DFT results

Q: What does r2SCAN+rVV10 give for a substrate-free HfO2 film with a thickness of 4 cation layers, cut parallel to the (101) plane of the polar Pca21 crystal (bulk P ∥ c, clean slab) (remark: not checked against measurements; includes the effect of the field from its faces' net charge)?
A: The excess stress per surface in the direction of the 5.01 Å cell edge (positive values tensile) is -3.25 N/m, the excess stress per surface transverse to the 5.01 Å cell edge (positive values tensile) is 2.56 N/m and the absolute in-plane excess shear stress per surface parallel to the 5.01 Å cell edge is 0.09 N/m.